Simulation summary

GGA-PBEsol predicts that diffusion of silicon-site phosphorus via silicon vacancies in β-silicon carbide (path: the lowest for long-range travel, charge 0) (remark: a rival form or path lies close; not checked against measurements) has a ΔV$_m$ (> 0 if the migration barrier rises under compression) of 8.9 Å^3, a strain derivative of the migration barrier for biaxial strain in the (001) plane (tensile positive), minimum over orientations of -260 meV/%, a strain derivative of the migration barrier for biaxial strain in the (001) plane (tensile positive), maximum over orientations of 43 meV/%, a lowest (signed) strain coefficient of the migration energy among orientations, under uniaxial tension along [110] of -138 meV/% and a largest (most positive) strain coefficient of the migration energy among orientations, under uniaxial tension along [110] of 94 meV/%.

r²SCAN with a full core hole predicts that an O atom (neighbours Ga at 1.90 Å (which has 5 O), Zn at 1.91 Å (5 O), Zn at 1.92 Å (4 O)) in amorphous In-Ga-Zn-O (In:Ga:Zn = 2:1:3) (pristine structure from quench run 2, 1 eV line broadening, absolute energy scale set by the measured peak of ZnO) (remark: not checked against measurements; a learned potential made the glass) has an O K-edge XAS peak cross-section (1st of 2 peaks) of 0.90 Mb and a σ$_{abs}$ at O K-edge peak 2 of 2 of 0.85 Mb.

ωB97M-V/SMD//B3LYP-D4 predicts that the aqueous cleavage of the Si-C bond of SiF3-CH=CH2 (a cluster model of a low-k film, as made or after a plasma) by HF (3 further explicit waters, etchant at 1 mol/L, associative path) (remark: this method missed its lab check) has a reactant complex (RC) electronic energy relative to infinitely separated reactants of -16.8 kJ mol⁻¹, an E$_{el}$(TS1) − E$_{el}$(separated reactants) for Si–F bond formation with H transfer of -11.8 kJ mol⁻¹, an E$_{el}$(adduct intermediate) − E$_{el}$(separated reactants) of -46.0 kJ mol⁻¹, an electronic energy change from the separated reactants to the second transition state, in which the Si–C bond is cleaved and 2 H transfers take place of 57.6 kJ mol⁻¹ and an E$_{elec}$(PC) rel. to isolated reactants of -121.8 kJ mol⁻¹.

r²SCAN predicts that Hf_In near the a-HfO$_2$/a-In$_3$GaZn$_2$O$_8$ interface (z = 6.6 Å into a-In$_3$GaZn$_2$O$_8$ (z = 0 at interface 1), bonding neighbors: 6 O) (remark: one site in one model; shallow levels aren't counted) has a thermodynamically stable charge state for all Fermi levels in the gap of amorphous In$_3$GaZn$_2$O$_8$ of 1 e.

transition-state theory on HSE06-D3(BJ)//r²SCAN+rVV10 predicts that the reaction SnH4(g) → SnH3* + H* (dissociative adsorption) at the two atoms of one dimer (bare Si and bare Si) on clean Si(001)-2×1 (2.36 nm² cell) (remark: r2SCAN+rVV10 missed its lab check on barriers; a barrierless path may exist) has a log₁₀ of the first-order rate constant for reaction from the adsorbed state, in s⁻¹, at 400 °C of 11.2, a log₁₀ of the first-order rate constant for reaction from the adsorbed state, in s⁻¹, at 600 °C of 11.4, a log₁₀ of the first-order rate constant for reaction from the adsorbed state, in s⁻¹, at 800 °C of 11.5 and a log₁₀ of the first-order rate constant for reaction from the adsorbed state, in s⁻¹, at 1000 °C of 11.5.

r²SCAN ΔSCF predicts that a W atom (bonded to 3 O at 2.06 to 2.26 Å and 5 W at 2.69 to 3.20 Å; bonded to the added O; in the electrode's outer plane) at interstitial O (1.4 Å outside the electrode's outer plane) in a stack of amorphous HfO$_2$ sandwiched between W(110) electrodes with 6.2 additional O atoms/nm² (remark: atoms' shifts narrowly missed their lab check; one small model of the interface; the stack has a lower, rebuilt form) has a W 4f BE shift vs. the same atom without the defect of 0.37 eV.

r²SCAN predicts that the silver interstitial in ferroelectric lithium niobate (remark: the guest may have taken a host atom's site; this charge state isn't settled) has a Bader charge of the Ag atom in charge state +3 of 1.25 e.

HSE06 on r²SCAN+rVV10 geometries gives Se-doped wurtzite Zn$_{0.67}$Mg$_{0.33}$O (2.08% anion substitution) (cell relaxed to zero stress, single Zn$_{32}$Mg$_{16}$O$_{47}$Se SQS, all units switched together via the layered hexagonal phase) (remark: not checked against measurements) a transition-state energy for polarization switching, relative to the initial polar state of 86.9 meV per formula unit.

r²SCAN ΔSCF on r²SCAN+rVV10 geometries predicts that a surface O atom (bonded to H and Ga, and to W of the adsorbate; donating an H bond to O; 1.4 Å below the adsorbate-free surface's top heavy atom) beside the adsorbed product of the step O-W(NtBu)2(NMe2)* + H2O → O-W(NtBu)2(OH)* + HNMe2 (earlier: W(NtBu)2(NMe2)2 binds at O-H and loses NMe2 as HNMe2) on a-InGaZnO$_4$ functionalized with OH at 6.9 groups/nm² (at a coverage of 0.86/nm²) (remark: its lab check passed, but had no case like this; one small patch, and a learned potential made the glass; the surface is metastable, as it has a lower form; the product may have lower forms) has a binding energy E$_b$ of the oxygen 1s level with respect to the vacuum level of the surface without adsorbates (calibrated to one measured line) of 535.85 eV, a XPS chemical shift of O 1s from the substrate component of 1.30 eV, an O 1s initial-state shift vs. the substrate line of 0.33 eV and a final-state term of ΔE$_B$(O 1s) relative to the substrate peak of 0.97 eV.

r²SCAN gives an O atom (bonded to 3 In; 3.45 Å from the defect) at interstitial H (charge -1; as H on metal; nearest metals Zn at 1.6 Å, In at 1.9 Å, Ga at 2.8 Å, In at 2.9 Å and Ga at 3.0 Å) in amorphous In-Ga-Zn-O (In:Ga:Zn = 4:1:1) (remark: such values missed their lab check; a learned potential made the glass; usually not the lowest form at this charge; includes a lasting rearrangement of the glass) a nuclear quadrupole coupling constant C_Q of ¹⁷O of 5.85 MHz and an asymmetry η$_Q$ of the quadrupole coupling tensor of 0.44.

r²SCAN+rVV10 on rev-vdW-DF2 geometries gives an ordered monolayer of the aminosilane C14H16F17NSi (O-H* + R-SiMe2(NMe2) → O-SiMe2R* + HNMe2, R = 1H,1H,2H,2H-perfluorodecyl) on hydroxylated α-phase Al$_2$O$_3$ (1$\bar{1}$02) bearing 4.1/nm² terminal OH and 4.1/nm² bridging OH (2.74 molecules/nm², 2 per cell) (remark: not checked against measurements) a ΔE$_{rxn}$ per molecule (vs uncoated surface + gas, negative if favourable) of -1.67 eV.

r²SCAN gives an O atom (bonded to 1 In and 2 Ga; 2.79 Å from the defect) at an O vacancy (charge 0; the missing O was bonded to 3 Ga; nearest metals Ga at 1.6 Å, Ga at 2.0 Å, Ga at 2.1 Å, In at 3.3 Å and Ga at 3.4 Å) in amorphous In-Ga-O with In:Ga = 1:2 (remark: such values missed their lab check; a learned potential made the glass; includes a lasting rearrangement of the glass) a nuclear quadrupole coupling constant C_Q of ¹⁷O of -2.30 MHz and an asymmetry η$_Q$ of the quadrupole coupling tensor of 0.21.

PBEsol ΔSCF on r²SCAN+rVV10 geometries predicts that a surface Zr atom (bonded to 6 O and H; 1.4 Å below the adsorbate-free surface's top heavy atom; one of 3 alike) beside intact adsorbed Si2H6 on pristine monoclinic ZrO$_2$($\bar{1}$11) (at a coverage of 0.75/nm²) (remark: its lab check passed, but had no case like this; at best metastable, as a reacted form is lower; less sure, as electrons probably drifted into a level that the hole pulls down; less sure for a transition metal in a compound) has a XPS chemical shift of Zr 3d5/2 from the substrate component of -0.11 eV.

optB88-vdW//rev-vdW-DF2 gives SiH$_3$CH$_3$* → SiH$_2$CH$_3$* + H* on Si-precovered Ni/Si-terminated NiSi(111) (2.6 Si/nm²) (periodic surface cell of 1.16 square nanometres) (remark: the same calculation in rev-vdW-DF2 missed its lab check on clean surfaces' barriers) an E$_{TS}$ − E$_{IS}$, with the adsorbed reactant as initial state of 0.39 eV, a reverse activation barrier from the separately adsorbed products of 1.11 eV, an E$_{TS}$ − E(gas-phase reactant) of 0.00 eV and a transition-state destabilization relative to the clean surface, both energies referenced to the gas (positive = less stable) of 0.14 eV.

BEEF-vdW on rev-vdW-DF2 geometries gives an ordered monolayer of the alcohol C4H10O (R-OH → RO* + H*, R = butyl, H* on a surface anion) on unmodified MgO (100) surface (3.25 molecules/nm², 2 per cell) (remark: not checked against measurements; protons moved, so the layer isn't quite the equation's product) a ΔE$_{rxn}$ per molecule (vs uncoated surface + gas, negative if favourable) of -0.75 eV.

LAK with a full core hole on r²SCAN geometries gives an O atom (neighbours Ga at 1.82 Å (which has 4 O), In at 2.13 Å (6 O), In at 2.19 Å (6 O); 3.36 Å from the defect) at an O vacancy (charge +2; the missing O was bonded to 1 In and 2 Ga; nearest metals In at 2.3 Å, Ga at 2.3 Å, Ga at 2.4 Å, In at 2.9 Å and In at 3.4 Å) in amorphous In-Ga-Zn-O (In:Ga:Zn = 3:2:1) (remark: such values missed their lab check; a learned potential made the glass; includes a lasting rearrangement of the glass) an O K-edge NEXAFS onset shift referenced to the same atom without the defect of -0.55 eV and an O K-edge XAS centroid shift vs. the same atom in the defect-free structure of 0.08 eV.